Within PBE, monoclinic magnesium hafnium tin oxide Mg4HfSnO8 in P2/m, #10 is found to have a formation enthalpy of -2.63 eV/atom.
MoRe in P3m1 was studied in RPBE (remark: doubtful: it includes the strain energy of another functional's geometry), where its formation enthalpy equals 0.21 eV/atom.
Within PBE, La2ZrN2S2 in P-6m2 is found to have a formation enthalpy of -1.40 eV/atom.
Within PBE, monoclinic palladium nickel silicide PdNi3Si4 in Pm, #6 (remark: doubtful: it includes the strain energy of another functional's geometry) is found to have a formation enthalpy of -0.48 eV/atom.
Within PBE+U, orthorhombic barium iron silver oxide Ba2Fe3AgO6 in Fmmm, #69 is found to have a formation enthalpy of -1.82 eV/atom.
tetragonal cesium barium vanadium oxide Cs2BaV4O12 in P4/mmm, #123 was studied in PBEsol, where its formation enthalpy equals -2.56 eV/atom.
Within r²SCAN+rVV10, trigonal TaSi5C6 in P3m1, #156 is found to have a formation enthalpy of -0.21 eV/atom.
hexagonal cesium potassium chromium fluoride CsK2Cr2F9 in P-62c, #190 was studied in PBE+U, where its formation enthalpy equals -3.08 eV/atom.
Within PBE, CaPb2 in P63/mmc is found to have a formation enthalpy of -0.31 eV/atom.
orthorhombic Y-Ga-Sn-Bi compound Y2GaSn2Bi in Amm2, #38 was studied in PBE, where its formation enthalpy equals -0.50 eV/atom.
VNbO4 in Imm2 was studied in revPBE (remark: doubtful: it includes the strain energy of another functional's geometry), where its formation enthalpy equals -2.39 eV/atom.
Within PBE, orthorhombic W-Co-Ag compound W2CoAg in Pmmm, #47 is found to have a formation enthalpy of 0.48 eV/atom.
Experiment gives Al2O3 (phase not stated) a formation enthalpy of -1630 kJ/mol, or -3.38 eV/atom (298 K). rhombohedral aluminum oxide Al2O3 in R-3, #148 was studied in PBEsol, where its formation enthalpy equals -3.08 eV/atom.
rhombohedral Al4NPAs2 in R3m, #160 was studied in r2SCAN, where its formation enthalpy equals -0.60 eV/atom.
orthorhombic Au-Ag-Sn compound AuAgSn2 in Pmma, #51 was studied in r2SCAN (remark: doubtful: it includes the strain energy of another functional's geometry), where its formation enthalpy equals -0.03 eV/atom.
tetragonal lanthanum copper silicide La2CuSi in P4/mmm, #123 was studied in revPBE+D3(BJ) (remark: doubtful: it includes the strain energy of another functional's geometry), where its formation enthalpy equals -0.29 eV/atom.
Within PBE+U, Ni5TlF12 in Cmmm is found to have a formation enthalpy of -2.25 eV/atom.
Within PBE, tetragonal ordered W0.75Mo0.25O3 in I4mm, #107 (remark: doubtful: it includes the strain energy of another functional's geometry) is found to have a formation enthalpy of -2.09 eV/atom.
Hg2PCl in P3m1 was studied in PBEsol, where its formation enthalpy equals -0.16 eV/atom.
trigonal Ag9InSbBi in P3m1, #156 was studied in PET-OMAD-S (machine-learned potential), where its formation enthalpy equals 0.02 eV/atom.
Within SevenNet-0 (machine-learned potential), tetragonal Ni-Co-Pt-Al compound NiCo2PtAl2 in P-4m2, #115 (remark: doubtful: it relaxed to a cell whose proportions differ from the given one's by over 8%) is found to have a formation enthalpy of -0.08 eV/atom.
monoclinic ordered Ge0.75Si0.25 in C2/m, #12 was studied in PBE (remark: doubtful: it includes the strain energy of another functional's geometry), where its formation enthalpy equals 0.04 eV/atom.
Within PBE, tetragonal ordered Hf0.5Zr0.5Se2 in P-4m2, #115 is found to have a formation enthalpy of -1.06 eV/atom.
WMo3S7Se in P3m1 was studied in rev-vdW-DF2 (remark: doubtful: it includes the strain energy of another functional's geometry), where its formation enthalpy equals -0.97 eV/atom.
HfZrO4 in Pc was studied in PBEsol, where its formation enthalpy equals -3.61 eV/atom.
trigonal indium gallium aluminum arsenide InGa4AlAs6 in P3m1, #156 was studied in MACE-MPA-0 (machine-learned potential), where its formation enthalpy equals -0.34 eV/atom.
Within PW91, hexagonal zirconium aluminum nitride Zr4AlN3 in P6_3/mmc, #194 is found to have a formation enthalpy of -1.65 eV/atom.
CaCo2Ge2 in I4/mmm was studied in LDA, where its formation enthalpy equals -0.59 eV/atom.
Within r2SCAN, monoclinic tin tungsten oxide Sn2WO5 in C2/m, #12 (remark: doubtful: it includes the strain energy of another functional's geometry) is found to have a formation enthalpy of -1.80 eV/atom.
Within PW91, GePb6C in Pm (remark: doubtful: it includes the strain energy of another functional's geometry) is found to have a formation enthalpy of 0.43 eV/atom.
In experiments on NiP3 (Im-3), the formation enthalpy is -48 kcal/mol, or -0.52 eV/atom (298 K). cubic nickel phosphide NiP3 in Im-3, #204 was studied in PBE, where its formation enthalpy equals -0.32 eV/atom.
tetragonal TiBrCl in P4/nmm, #129 was studied in SevenNet-l3i5 (machine-learned potential), where its formation enthalpy equals -0.90 eV/atom.